{"compound": "Sc2In4O9", "space_group": "P-3c1", "system": "electrons", "method": "HSE06 with spin–orbit coupling", "thermopower at 300 K for a doping level of 1e+18 cm⁻³ [μV/K]": -349, "thermopower at 300 K for a doping level of 1e+19 cm⁻³ [μV/K]": -164, "thermopower at 300 K for a doping level of 1e+20 cm⁻³ [μV/K]": -49}
{"compound": "HfGeTe4", "space_group": "Cmc21", "system": "electrons", "method": "HSE06 with spin–orbit coupling", "thermopower at 300 K for a doping level of 1e+18 cm⁻³ [μV/K]": -455, "thermopower at 300 K for a doping level of 1e+19 cm⁻³ [μV/K]": -265, "thermopower at 300 K for a doping level of 1e+20 cm⁻³ [μV/K]": -121, "thermopower at 300 K for a doping level of 1e+21 cm⁻³ [μV/K]": -30}
{"compound": "Ag2HgSnTe2Se2", "space_group": "Fmm2", "system": "electrons", "method": "r2SCAN with spin–orbit coupling", "remark": "The undoped crystal's own electrons and holes change the coefficient by 10 μV/K or more up to 10¹⁹ per cm³ at 300 K, up to 10¹⁹ at 600 K and up to 10²⁰ at 900 K, and the second set's often at heavier doping and lower temperature too. Those values hang on the overlap, and on giving electrons and holes the same relaxation time. r2SCAN can close a real gap. HSE06 gives these bands a gap of 0.12 eV", "thermopower at 300 K for a doping level of 1e+18 cm⁻³ [μV/K]": -43, "thermopower at 300 K for a doping level of 1e+19 cm⁻³ [μV/K]": -112, "thermopower at 300 K for a doping level of 1e+20 cm⁻³ [μV/K]": -45}
{"compound": "ZrSnO₄", "space_group": "#15", "system": "electron transport", "method": "r2SCAN with spin–orbit coupling", "thermopower at 300 K for a doping level of 1e+18 cm⁻³ [μV/K]": -484, "thermopower at 300 K for a doping level of 1e+19 cm⁻³ [μV/K]": -296, "thermopower at 300 K for a doping level of 1e+20 cm⁻³ [μV/K]": -160, "thermopower at 300 K for a doping level of 1e+21 cm⁻³ [μV/K]": -57}